Simulation summary

At the GGA-PBEsol level, ordered Hf0.25Zr0.25Ti0.5O2 (P-1) shows a mean distance from Zr to its 6 nearest neighbours of 2.084 Å.